Computed values

RPBE + transition-state theory with r2SCAN vibrations run on orthorhombic HfSi₂ in Cmcm, no. 63, stoichiometric composition (remark: the same calculation in r2SCAN missed its lab check on diffusion in compounds; a lower path may exist) finished: Ea of the net-transport (non-tracer) diffusivity of Hf along a at 300 °C = 3.63 eV, base-10 logarithm of the net-transport diffusion coefficient of hafnium along [100], as distinct from its tracer value, in cm²/s at 100 °C = -49.8, base-10 logarithm of the net-transport diffusion coefficient of hafnium along [100], as distinct from its tracer value, in cm²/s at 300 °C = -32.7, base-10 logarithm of the net-transport diffusion coefficient of hafnium along [100], as distinct from its tracer value, in cm²/s at 400 °C = -28.0
RPBE + transition-state theory with r2SCAN vibrations run on HfSi in Pnma, stoichiometric crystal (remark: the same calculation in r2SCAN missed its lab check on diffusion in compounds; a lower path may exist) finished: Ea of the net-transport (non-tracer) diffusivity of Hf along a at 300 °C = 5.51 eV, base-10 logarithm of the net-transport diffusion coefficient of hafnium along [100], as distinct from its tracer value, in cm²/s at 100 °C = -74.2, base-10 logarithm of the net-transport diffusion coefficient of hafnium along [100], as distinct from its tracer value, in cm²/s at 300 °C = -48.2, base-10 logarithm of the net-transport diffusion coefficient of hafnium along [100], as distinct from its tracer value, in cm²/s at 400 °C = -41.0
RPBE + transition-state theory with r2SCAN vibrations run on tetragonal Hf₂Si in I4/mcm, no. 140, Si-rich by 0.2 at.% (remark: the same calculation in r2SCAN missed its lab check on diffusion in compounds; a lower path may exist) finished: activation energy for net-transport (non-tracer) diffusion of Hf in the basal plane at 300 °C = 4.54 eV, log10 D of Hf (D in cm²/s, net transport, not tracer) at 100 °C, perpendicular to the c axis = -62.6, log10 D of Hf (D in cm²/s, net transport, not tracer) at 300 °C, perpendicular to the c axis = -41.3, log10 D of Hf (D in cm²/s, net transport, not tracer) at 400 °C, perpendicular to the c axis = -35.3